an O vacancy with added 2 H near the interface of amorphous HfO2 on amorphous SiO2, 1.2 Å into the amorphous HfO2 from interface 1 | r2SCAN meta-GGA (remark: one site in one model; a nearby site is lower; a lower state of another sort isn't counted; a lower structure may be missing; the passivant doesn't stay bonded at the defect; not checked against measurements) | binding energy (positive if bound) relative to 2 separate atoms of interstitial H 3.8 Å into the amorphous HfO2 (Fermi level at the VBM of amorphous HfO2): -1.00 eV